First-principles data

When neutral Vac<sub>Pd</sub> (site 2 of 5) in intermetallic VCrPd<sub>14</sub> [P4/mmm, no. 123] (32-atom cell) is calculated with HSE06, the density of states within about 0.4 eV of the Fermi level is 0.576 states/eV per atom, the spin polarisation near the Fermi level is 47.19 % and the largest spin moment on one atom is 3.602 μB.
We ran r2SCAN on Ag<sub>Fe</sub> in L12 FePd<sub>3</sub> (1 in 8) and found that its density of states within about 0.4 eV of the Fermi level is 0.695 states/eV per atom, its spin polarisation near the Fermi level is -37.51 % and its largest spin moment on one atom is 3.567 μB.
When the (110) surface of AuSnBi [F-43m] (12.1 Å film) is calculated with r2SCAN, the mean distance to the nearest neighbour is 2.877 Å, the distance between the film's outermost nuclei is 10.00 Å and the shortest distance between two atoms is 2.768 Å.
We ran r2SCAN+D3(BJ)-ATM+SOC on neutral In<sub>Pd</sub> in intermetallic PdIn<sub>6</sub> [P4/mmm, no. 123] (28-atom cell, Pd-rich) (remark: doubtful: it includes the strain energy of another functional's geometry) and found that its formation energy is 1.54 eV.